Simulation summary

With r2SCAN, we obtain for a regular As-As bond with added 2 H near the interface of Al2O3 on As-terminated In0.5Ga0.5As(001) (1.2 Å deep in In0.5Ga0.5As, interface 1, top As-terminated In0.5Ga0.5As(001)/Al2O3 interface) (remark: one site in one model; one charge is only metastable; includes a wider rearrangement of the stack; the same calculation in HSE06 missed its lab check) an energy of the +2/+1 transition level relative to the valence-band edge of In0.5Ga0.5As of 0.51 eV.